With HISS, we obtain for a Si vacancy defect paired with a B dopant on a Si site in 4H-SiC (at two h-type Si lattice sites, spin moment 2 μB in the -1 charge state and 3 μB in the -2 charge state, the -1 state being metastable rather than the lowest-energy form) (remark: may be a broken-symmetry spin state; the spin is unsure; the pair isn't bound at some charges; such values missed their lab check) an emission width at 0 K (electron capture at charge -1) of 0.33 eV and an emission width at 0 K (hole capture at charge -2) of 0.34 eV.

Calculations on interstitial B in monoclinic HfO2 [P21/c] (M_tot = 0 μ_B at q = +3, M_tot = 1 μ_B at q = +2, metastable state at q = +3) with r²SCAN (remark: one charge is never the lowest (negative U); the host also self-traps holes; such values missed their lab check) yield an emission width at 0 K (hole capture at charge +2) of 0.68 eV.